Computed values

Zr3C2N (P6322) by PBE (remark: doubtful: it includes the strain energy of another functional's geometry) -> energy of mixing from ZrN and ZrC in the P63/mmc structure 17.33 meV/atom